DFT results

| Compound | Space group | System | Method | Remark | Result | measured |
|---|---|---|---|---|---|---|
| tetragonal ZnBeGe₂As₄ | I4̄, #82 | - | r2SCAN meta-GGA | - | largest principal value of the r2SCAN BTE lattice thermal conductivity tensor at 300 K 28.86 W/m-K | - |
| rhombohedral Cr₂InKO₈ | R3̄, #148 | - | r2SCAN meta-GGA | - | largest principal value of the r2SCAN BTE lattice thermal conductivity tensor at 300 K 1.77 W/m-K; increase in κ_L from natural abundance to isotopically pure at 300 K in r2SCAN 0.3 % | - |
| clinopyroxene ZnSiO₃ | - | - | r2SCAN meta-GGA | - | largest principal value of the r2SCAN BTE lattice thermal conductivity tensor at 300 K 5.98 W/m-K | - |
| tetragonal InZn₂AgTe₄ | I4̄, #82 | temperature: 300 | r2SCAN+rVV10 | - | largest principal value of the r2SCAN BTE lattice thermal conductivity tensor at 300 K 3.74 W/m-K; isotropic average of the lattice thermal conductivity tensor at 300 K without isotopic disorder (phonon Boltzmann equation, r2SCAN meta-GGA) 3.72 W/m-K; four-phonon (4ph) share of scattering among the phonons responsible for heat transport at 300 K from the Peierls–Boltzmann equation in r2SCAN 24.0 %; phonon MFP at 50% of cumulative κ_L at 300 K from the Boltzmann transport equation with r2SCAN 136.2 nm; lattice thermal conductivity κ_a at 300 K from r2SCAN BTE calculations 3.74 W/m-K; b-axis lattice thermal conductivity at 300 K from the Boltzmann transport equation with r2SCAN 3.74 W/m-K | - |
| monoclinic SrMo₂O₁₂As₂ | P2₁/c, #14 | - | r2SCAN meta-GGA | - | largest principal value of the r2SCAN BTE lattice thermal conductivity tensor at 300 K 2.32 W/m-K | - |
| trigonal In₂Ca₂SeS₄ | P3̄m1, #164 | - | r2SCAN+rVV10 | - | largest principal value of the r2SCAN BTE lattice thermal conductivity tensor at 300 K 9.85 W/m-K | - |
| rhombohedral Zn₄Se₃S | R3m, #160 | - | r2SCAN+rVV10 | - | largest principal value of the r2SCAN BTE lattice thermal conductivity tensor at 300 K 16.94 W/m-K | - |
| MgHgZn2Se4 | I-4 | temperature: 300 | r2SCAN meta-GGA | - | largest principal value of the r2SCAN BTE lattice thermal conductivity tensor at 300 K 2.42 W/m-K; isotropic average of the lattice thermal conductivity tensor at 300 K without isotopic disorder (phonon Boltzmann equation, r2SCAN meta-GGA) 2.38 W/m-K; four-phonon (4ph) share of scattering among the phonons responsible for heat transport at 300 K from the Peierls–Boltzmann equation in r2SCAN 27.0 %; phonon MFP at 50% of cumulative κ_L at 300 K from the Boltzmann transport equation with r2SCAN 57.3 nm; lattice thermal conductivity κ_a at 300 K from r2SCAN BTE calculations 2.42 W/m-K; b-axis lattice thermal conductivity at 300 K from the Boltzmann transport equation with r2SCAN 2.42 W/m-K | - |
| tetragonal AgBS₂ | I4̄2d, #122 | - | r2SCAN meta-GGA | - | largest principal value of the r2SCAN BTE lattice thermal conductivity tensor at 300 K 2.92 W/m-K | - |
| tetragonal TlSe | - | - | r2SCAN+rVV10 | - | largest principal value of the r2SCAN BTE lattice thermal conductivity tensor at 300 K 0.94 W/m-K | - |
| rutile MnF₂ | - | temperature: 300 | r2SCAN meta-GGA | without scattering by spins | largest principal value of the r2SCAN BTE lattice thermal conductivity tensor at 300 K 8.43 W/m-K; isotropic average of the lattice thermal conductivity tensor at 300 K without isotopic disorder (phonon Boltzmann equation, r2SCAN meta-GGA) 6.77 W/m-K; lattice thermal conductivity κ_a at 300 K from r2SCAN BTE calculations 5.94 W/m-K; b-axis lattice thermal conductivity at 300 K from the Boltzmann transport equation with r2SCAN 5.94 W/m-K; c-axis lattice thermal conductivity at 300 K from the Boltzmann transport equation with r2SCAN 8.43 W/m-K | thermal conductivity = 7.7 W/(m K) (single crystal, along a, 300 K) |
| triclinic SnHf₃O₈ | P1̄, #2 | temperature: 300 | r2SCAN meta-GGA | - | largest principal value of the r2SCAN BTE lattice thermal conductivity tensor at 300 K 7.05 W/m-K; isotropic average of the lattice thermal conductivity tensor at 300 K without isotopic disorder (phonon Boltzmann equation, r2SCAN meta-GGA) 6.54 W/m-K; four-phonon (4ph) share of scattering among the phonons responsible for heat transport at 300 K from the Peierls–Boltzmann equation in r2SCAN 4.0 %; phonon MFP at 50% of cumulative κ_L at 300 K from the Boltzmann transport equation with r2SCAN 38.5 nm; lattice thermal conductivity κ_a at 300 K from r2SCAN BTE calculations 6.90 W/m-K; b-axis lattice thermal conductivity at 300 K from the Boltzmann transport equation with r2SCAN 5.84 W/m-K | - |